Simulation summary

Calculations on Al_Cu⁰ (site 1 of 5) in Ca₂Cu₇Al₃ in P2/m, No. 10 (24-atom supercell, referenced to the pure elements) with r2SCAN yield an E_form of -0.5 eV. Calculations on Va_Sn⁰ in V₃Sn in P4/mmm, No. 123 (32-atom supercell) with r2SCAN yield a mean outward displacement of first-shell atoms from the defect site of -0.107 angstrom and a maximum host-atom displacement of 0.179 angstrom. Calculations on Cu_Ir (site 2 of 2) in Pu₂Ir in P31m, No. 157 (1/9 substitution) with PBEsol yield a DOS within ~0.4 eV of E_F of 3.231 states/eV per atom, a near-E_F spin polarization of 79.07 %, a net spin magnetization integrated over the cell of 101.2 μB and a largest local spin magnetic moment μ_spin of 5.100 μB. Calculations on the BaCu₂P₂ (100) surface in P4/nmm, No. 129 (t_film = 4.2 Å) with r2SCAN+D3(BJ) yield a computed band-gap energy of 0.0 eV. With r2SCAN+SOC, we obtain for the CaRh₂GaGe (100) surface in I4mm, No. 107 (t_film = 10.4 Å) (remark: doubtful: it includes the strain energy of another functional's geometry) a surface energy per unit area of 1.6 J/m2. Calculations on Va_Te⁰ (site 3 of 3) in Ti₂Mo₂S₅Te₃ in P3m1, No. 156 (36-atom supercell) with r2SCAN+rVV10 yield a DOS within ~0.4 eV of E_F of 0.520 states/eV per atom. With r2SCAN, we obtain for Sr₂Cd₁₁C₁₃N₂₆ in P-1, No. 2 (two dopants in close proximity) a binding energy E_b of the defect pair (negative for attraction) of 0.015 eV. With r2SCAN+SOC, we obtain for a neutral Pt vacancy in Y2PtGa8 in P4/mmm (44-atom cell, from the pure elements) (remark: doubtful: it includes the strain energy of another functional's geometry) an E_form of 2.7 eV.